DFT results

formula	case	functional	remark	initial-state Ga 1s binding-energy shift (relative to its element's mean in the defect-free film) [eV]	initial-state Ga 1s binding-energy shift (relative to the same atom without the defect) [eV]
low-density amorphous InGaZnO4 (4.75 g/cm³)	Ga atom (bonded to 4 O; 3.93 Å from the defect) at an O vacancy holding one H (charge +1; as H on metal; the missing O was bonded to 2 In and 1 Zn; nearest metals In at 2.1 Å, Zn at 2.5 Å, In at 2.6 Å, Zn at 2.9 Å and Zn at 3.7 Å)	r2SCAN	not checked against measurements; a learned potential made the glass; without the cell's charged background, about 0.2 eV higher per unit of positive charge; with the core hole its sign may differ	0.59	0.15